First-principles data

| formula | functional | electron mass (in the ab plane) [m_e] | electron mass (along c) [m_e] |
|---|---|---|---|
| gamma-NaFeO2 | r2SCAN+U | 12 | 9.2 |